DFT results

non-crystalline In–Ga–Zn oxide with [In]:[Ga]:[Zn] = 4:1:1, O atom (neighbours Ga at 1.89 Å (which has 4 O), Ga at 1.89 Å (4 O), In at 2.27 Å (5 O), In at 2.28 Å (6 O); 2.49 Å from the defect) at an O vacancy (charge +2; the missing O was bonded to 3 In and 1 Ga; nearest metals Ga at 2.3 Å, In at 2.6 Å, In at 2.6 Å, In at 2.6 Å and Zn at 2.7 Å) / HSE06 on r²SCAN geometries (remark: such values missed their lab check; a learned potential made the glass) / quadrupole coupling C_Q of ¹⁷O 2.10 MHz / field-gradient asymmetry η 0.78
non-crystalline Ga2O3, O atom (bonded to 3 Ga; 3.32 Å from the defect) at an O vacancy (charge +2; the missing O was bonded to 3 Ga; nearest metals Ga at 2.4 Å, Ga at 2.5 Å, Ga at 2.7 Å, Ga at 3.1 Å and Ga at 3.7 Å) / HSE06 on r²SCAN geometries (remark: such values missed their lab check; a learned potential made the glass; includes a lasting rearrangement of the glass) / quadrupole coupling C_Q of ¹⁷O 6.72 MHz
non-crystalline In–Ga–Zn oxide with [In]:[Ga]:[Zn] = 2:1:3, O atom (bonded to 2 In and 2 Zn; 2.88 Å from the defect) at an O vacancy (charge 0; the missing O was bonded to 3 In and 1 Zn; nearest metals In at 2.2 Å, In at 2.3 Å, Zn at 2.4 Å, Zn at 3.2 Å and Zn at 3.2 Å) / DFT-r2SCAN (remark: such values missed their lab check; a learned potential made the glass; it may ionize in a larger cell; includes a lasting rearrangement of the glass) / quadrupole coupling C_Q of ¹⁷O 3.73 MHz / field-gradient asymmetry η 0.55
amorphous In-Ga oxide (In:Ga = 3:1), O atom (bonded to 3 In and 1 Ga; 3.61 Å from the defect) at an O vacancy (charge 0; the missing O was bonded to 3 In and 1 Ga; nearest metals In at 1.7 Å, In at 2.0 Å, Ga at 2.4 Å, In at 2.7 Å and In at 3.6 Å) / DFT-r2SCAN (remark: such values missed their lab check; a learned potential made the glass) / quadrupole coupling C_Q of ¹⁷O -2.91 MHz / field-gradient asymmetry η 0.67
non-crystalline In–Ga–Zn oxide with [In]:[Ga]:[Zn] = 2:3:1, O atom (bonded to 2 In and 1 Ga; 3.55 Å from the defect) at an O vacancy holding one H (charge +1; as H on metal; the missing O was bonded to 2 In and 2 Ga; nearest metals Ga at 1.9 Å, Ga at 2.2 Å, In at 2.4 Å, In at 2.4 Å and Zn at 3.5 Å) / HSE06 on r²SCAN geometries (remark: such values missed their lab check; a learned potential made the glass) / quadrupole coupling C_Q of ¹⁷O 4.75 MHz
amorphous indium-gallium oxide (1:2 In:Ga), O atom (bonded to 3 Ga; 3.01 Å from the defect) at an O vacancy holding two H (charge +2; as one H on metal and a hydroxyl; the missing O was bonded to 1 In and 2 Ga; nearest metals Ga at 1.9 Å, In at 2.2 Å, Ga at 2.5 Å, Ga at 2.8 Å and Ga at 3.6 Å) / LAK on r²SCAN geometries (remark: such values missed their lab check; a learned potential made the glass) / quadrupole coupling C_Q of ¹⁷O 5.56 MHz
amorphous Ga-Zn oxide (Ga:Zn = 2:1), O atom (bonded to 1 Ga and 2 Zn; 2.86 Å from the defect) at an O vacancy holding one H (charge +1; as H on metal; the missing O was bonded to 3 Ga; nearest metals Ga at 1.6 Å, Ga at 2.7 Å, Ga at 3.2 Å, Ga at 3.4 Å and Zn at 3.4 Å) / HSE06 on r²SCAN geometries (remark: such values missed their lab check; a learned potential made the glass; the sign means little, as η is near 1) / quadrupole coupling C_Q of ¹⁷O 4.93 MHz
amorphous gallium-zinc oxide (5:1 Ga:Zn), O atom (bonded to 2 Ga and 1 Zn; 2.46 Å from the defect) at interstitial H (charge -1; as H on metal; nearest metals Ga at 1.5 Å, Zn at 2.1 Å, Ga at 2.5 Å, Ga at 2.8 Å and Ga at 2.9 Å) / LAK on r²SCAN geometries (remark: such values missed their lab check; a learned potential made the glass; usually not the lowest form at this charge) / quadrupole coupling C_Q of ¹⁷O 5.18 MHz
amorphous gallium-zinc oxide (1:5 Ga:Zn), O atom (bonded to 1 Ga and 2 Zn; 3.71 Å from the defect) at interstitial H (charge +1; as a hydroxyl; nearest metals Zn at 2.4 Å, Zn at 2.5 Å, Zn at 2.6 Å, Zn at 2.8 Å and Zn at 2.8 Å) / DFT-r2SCAN (remark: such values missed their lab check; a learned potential made the glass) / quadrupole coupling C_Q of ¹⁷O 4.34 MHz / field-gradient asymmetry η 0.51
non-crystalline In–Ga–Zn oxide with [In]:[Ga]:[Zn] = 3:2:1, O atom (bonded to 3 In and 1 Zn at 2.02 to 2.21 Å), defect-free, melt-quenched sample 4 / HSE06 on r²SCAN geometries (remark: such values missed their lab check; a learned potential made the glass) / quadrupole coupling C_Q of ¹⁷O 1.66 MHz
non-crystalline In–Ga–Zn oxide with [In]:[Ga]:[Zn] = 3:1:2, O atom (bonded to 3 In and 1 Zn; 2.81 Å from the defect) at an O vacancy with one H 2.8 Å away (charge -1; as H on metal; the missing O was bonded to 1 In, 1 Ga and 2 Zn; the metals nearest to the vacant site are Ga at 1.5 Å, In at 1.8 Å, Zn at 2.7 Å, Zn at 2.9 Å and Zn at 3.0 Å) / LAK on r²SCAN geometries (remark: such values missed their lab check; a learned potential made the glass; it may ionize in a larger cell; metals trap two of the electrons, and in HSE06 such forms are almost never as stable as charge +1) / quadrupole coupling C_Q of ¹⁷O -1.75 MHz
amorphous In-Ga-Zn oxide (In:Ga:Zn = 1:1:4), O atom (bonded to 1 In and 3 Zn at 1.90 to 2.06 Å), defect-free, quenched sample 6 / DFT-r2SCAN (remark: such values missed their lab check; a learned potential made the glass) / quadrupole coupling C_Q of ¹⁷O 1.83 MHz / field-gradient asymmetry η 0.46
amorphous indium-zinc oxide (1:5 In:Zn), O atom (bonded to 4 Zn; 3.23 Å from the defect) at an O vacancy (charge +2; the missing O was bonded to 2 In and 2 Zn; nearest metals In at 2.4 Å, In at 2.5 Å, Zn at 2.6 Å, Zn at 2.6 Å and Zn at 3.4 Å) / HSE06 on r²SCAN geometries (remark: such values missed their lab check; a learned potential made the glass) / quadrupole coupling C_Q of ¹⁷O 2.47 MHz
amorphous InGaZnO4 cooled from the melt at 3 K/ps, O atom (bonded to 2 In, 1 Ga and 1 Zn; 3.08 Å from the defect) at an O vacancy with one H 2.3 Å away (charge -1; as H on metal; the missing O was bonded to 2 In and 1 Ga; the metals nearest to the vacant site are Ga at 1.4 Å, In at 1.8 Å, In at 2.2 Å, Ga at 3.3 Å and Zn at 3.5 Å) / DFT-r2SCAN (remark: such values missed their lab check; a learned potential made the glass; metals trap two of the electrons, and in HSE06 such forms are almost never as stable as charge +1) / quadrupole coupling C_Q of ¹⁷O 2.60 MHz / field-gradient asymmetry η 0.64
amorphous In-Ga oxide (In:Ga = 2:1), O atom (bonded to 2 In and 1 Ga; 3.67 Å from the defect) at an O vacancy (charge +2; the missing O was bonded to 2 In and 2 Ga; nearest metals In at 2.1 Å, Ga at 2.2 Å, In at 2.2 Å, Ga at 2.5 Å and Ga at 3.7 Å) / DFT-r2SCAN (remark: such values missed their lab check; a learned potential made the glass) / quadrupole coupling C_Q of ¹⁷O 5.03 MHz / field-gradient asymmetry η 0.47
amorphous indium-gallium oxide (1:1 In:Ga), O atom (bonded to 3 Ga; 3.86 Å from the defect) at an O vacancy holding one H (charge -1; as H on metal; the missing O was bonded to 3 In and 1 Ga; nearest metals Ga at 1.5 Å, In at 2.4 Å, In at 2.4 Å, In at 2.5 Å and Ga at 3.6 Å) / HSE06 on r²SCAN geometries (remark: such values missed their lab check; a learned potential made the glass; it may ionize in a larger cell; metals trap two of the electrons, and in HSE06 such forms are almost never as stable as charge +1) / quadrupole coupling C_Q of ¹⁷O 5.70 MHz
non-crystalline In–Ga–Zn oxide with [In]:[Ga]:[Zn] = 5:1:3, O atom (bonded to 3 In and 1 Zn; 2.94 Å from the defect) at an O vacancy holding one H (charge +1; as H on metal; the missing O was bonded to 2 In and 2 Zn; nearest metals Zn at 1.8 Å, In at 2.2 Å, In at 2.2 Å, Zn at 2.9 Å and Zn at 3.5 Å) / DFT-r2SCAN (remark: such values missed their lab check; a learned potential made the glass) / quadrupole coupling C_Q of ¹⁷O 2.71 MHz / field-gradient asymmetry η 0.84
amorphous In-Zn oxide (In:Zn = 1:3), O atom (bonded to 3 In and 1 Zn; 2.85 Å from the defect) at an O vacancy (charge +2; the missing O was bonded to 1 In and 3 Zn; nearest metals Zn at 2.3 Å, In at 2.3 Å, Zn at 2.6 Å, Zn at 2.7 Å and Zn at 2.7 Å) / DFT-r2SCAN (remark: such values missed their lab check; a learned potential made the glass) / quadrupole coupling C_Q of ¹⁷O 3.33 MHz / field-gradient asymmetry η 0.76
amorphous indium-zinc oxide (5:1 In:Zn), O atom (bonded to 3 In; 3.21 Å from the defect) at an O vacancy with one H 4.1 Å away (charge +1; as H on metal; the missing O was bonded to 4 In; the metals nearest to the vacant site are In at 2.2 Å, In at 2.3 Å, In at 2.5 Å, In at 2.7 Å and Zn at 2.9 Å) / DFT-r2SCAN (remark: such values missed their lab check; a learned potential made the glass) / quadrupole coupling C_Q of ¹⁷O 4.78 MHz / field-gradient asymmetry η 0.41
non-crystalline In–Ga–Zn oxide with [In]:[Ga]:[Zn] = 2:1:1, O atom (bonded to 1 In and 2 Ga; 3.66 Å from the defect) at an O vacancy with one H 3.7 Å away (charge -1; as H on metal; the missing O was bonded to 1 In, 1 Ga and 1 Zn; the metals nearest to the vacant site are In at 2.2 Å, In at 2.6 Å, Ga at 3.3 Å, Zn at 3.6 Å and Ga at 3.8 Å) / HSE06 on r²SCAN geometries (remark: such values missed their lab check; a learned potential made the glass; it may ionize in a larger cell; metals trap two of the electrons, and in HSE06 such forms are almost never as stable as charge +1; includes a lasting rearrangement of the glass) / quadrupole coupling C_Q of ¹⁷O 5.73 MHz
non-crystalline In–Ga–Zn oxide with [In]:[Ga]:[Zn] = 2:1:2, O atom (bonded to 1 In, 1 Ga and 2 Zn; 3.78 Å from the defect) at an O vacancy with one H 2.2 Å away (charge -1; as H on metal; the missing O was bonded to 2 In and 1 Zn; the metals nearest to the vacant site are Zn at 1.7 Å, In at 2.0 Å, In at 2.4 Å, Zn at 2.9 Å and Ga at 3.5 Å) / DFT-r2SCAN (remark: such values missed their lab check; a learned potential made the glass; metals trap two of the electrons, and in HSE06 such forms are almost never as stable as charge +1) / quadrupole coupling C_Q of ¹⁷O -3.11 MHz / field-gradient asymmetry η 0.33
amorphous In-Ga-Zn oxide (In:Ga:Zn = 5:1:6), O atom (bonded to 1 In, 1 Ga and 1 Zn; 2.91 Å from the defect) at an O vacancy holding one H (charge -1; as H on metal; the missing O was bonded to 4 Zn; nearest metals Zn at 1.8 Å, Zn at 1.9 Å, Zn at 2.1 Å, Zn at 2.1 Å and Ga at 3.5 Å) / LAK on r²SCAN geometries (remark: such values missed their lab check; a learned potential made the glass; it may ionize in a larger cell; metals trap two of the electrons, and in HSE06 such forms are almost never as stable as charge +1) / quadrupole coupling C_Q of ¹⁷O 5.16 MHz
amorphous indium-zinc oxide (1:1 In:Zn), O atom (bonded to 2 In and 1 Zn at 1.95 to 2.15 Å), defect-free, melt-quenched sample 5 / HSE06 on r²SCAN geometries (remark: such values missed their lab check; a learned potential made the glass) / quadrupole coupling C_Q of ¹⁷O 3.14 MHz
non-crystalline In–Ga–Zn oxide with [In]:[Ga]:[Zn] = 1:4:1, O atom (bonded to 1 In and 2 Ga at 1.85 to 2.11 Å) (the lower in coupling of 2 such), defect-free, melt-quenched sample 7 / DFT-r2SCAN (remark: such values missed their lab check; a learned potential made the glass) / quadrupole coupling C_Q of ¹⁷O 5.15 MHz / field-gradient asymmetry η 0.65